[PBE] CoSi2, (111) surface slab, about 9 Å thick, with W for the outermost Si: magnetization M = 0.14 μB/atom
[PW91] Co, (111) surface slab, about 14 Å thick, with Pt for the outermost Co: magnetization M = 1.27 μB/atom